Compound & Symmetry & System & Method & Remark & Result \\
\hline
W$_2$CaO$_7$ & R-3m, No. 166 & - & PBE & - & energy of formation -2.4 eV/atom \\
WTeCl$_7$ & C2/m, No. 12 & - & r2SCAN+rVV10 & - & density 3.95 g/cm³; energy above competing phases 87 meV/atom; cohesive energy 3.13 eV/atom \\
Tc$_2$UB$_6$ & R-3m, No. 166 & - & r²SCAN & the magnetic order is undecided & largest atomic moment 0.93 μB; magnetisation 0.00 T; size of the spin polarisation at Fermi level 0.0 %; lead of parallel spins over the best other order -1 meV per magnetic atom \\
Os$_5$HfLu$_2$Si$_2$ & P4/mbm, No. 127 & without spin polarization & PBE & - & density 15.38 g/cm³; cohesive energy 7.07 eV/atom; states at Fermi level 0.66 per eV per atom \\
AlFeNaF$_7$ & Imma, No. 74 & - & r2SCAN+U & - & net moment 0.0 μB/atom \\
Ba$_2$SiS$_4$ & Pnma, No. 62 & - & r2SCAN+rVV10 & - & net moment 0.0 μB/atom \\
VCrLi$_2$O$_4$ & C2/m, No. 12 & - & r2SCAN+U & - & density 4.24 g/cm³; energy above competing phases 2 meV/atom \\
Co$_2$CsO$_4$ & I-4, No. 82 & - & r2SCAN+U & - & density 3.87 g/cm³; energy above competing phases 136 meV/atom \\
CoMnO3 & R-3 & - & r2SCAN+U & - & volume 10 Å³/atom \\
Ni$_2$ZnF$_6$ & P4$_2$/mnm, No. 136 & - & r²SCAN & - & bulk modulus 124 GPa \\
Mo$_6$HgSe$_2$S$_6$ & R-3, No. 148 & - & r²SCAN & - & density 6.46 g/cm³; energy above competing phases 63 meV/atom; cohesive energy 4.48 eV/atom; states at Fermi level 0.59 per eV per atom \\
Ni$_3$Sb$_4$O$_6$F$_6$ & I-43m, No. 217 & - & r²SCAN & - & largest atomic moment 1.67 μB; magnetisation 0.00 T; lead of parallel spins over the best other order -84 meV per magnetic atom \\